Calculated properties

Calculations on the etch step (*O)2SiF2 + H2O(g) → (*O)SiF2(OH) + *OH (H2O breaking the Si-O back bond; once the site has reacted with 1 HF) on low quartz SiO2(10-10) with 7.6 vicinal silanols per square nanometre (supercell cross-section 1.31 nm²) with rev-vdW-DF2//r²SCAN+rVV10 (remark: not checked against measurements) yield an adsorption energy of the pre-reaction complex (negative if exothermic) of -0.70 eV and an energy of reaction (infinitely separated reactants to product) of -0.46 eV.